First-principles data

Task: estimate the r²SCAN+rVV10 result for the band of the O-H stretch of hydrogen-bonded OH bonded to two Hf (the higher in wavenumber of 2 such; one mode per cell) at the reacting site after the step N-H* + MoO2Cl2 → N-MoO2Cl* + HCl on monoclinic HfO2(001) after amination, bearing bridging NH2 at 3.8 nm⁻² and bridging OH at 3.8 nm⁻² (cell area 1.1 nm²) (remark: such values missed their lab check in r2SCAN+rVV10; the product may have lower forms).
Answer: harmonic wavenumber 2965 cm-1 and harmonic wavenumber with D in place of H 2164 cm-1

Task: estimate the G0W0@ωB97X-D3(BJ)//ωB97X-D3(BJ) result for gaseous GeO(OH) (name: hydroxooxogermanium) (remark: not checked against measurements).
Answer: binding energy of occupied level 7 (counted from the highest, with levels of like energy grouped) 13.2 eV, binding energy of occupied level 8 (counted from the highest, with levels of like energy grouped) 13.9 eV, binding energy of occupied level 9 (counted from the highest, with levels of like energy grouped) 15.3 eV, binding energy of occupied level 10 (counted from the highest, with levels of like energy grouped) 15.7 eV, binding energy of occupied level 11 (counted from the highest, with levels of like energy grouped) 18.5 eV and binding energy of occupied level 12 (counted from the highest, with levels of like energy grouped) 27.9 eV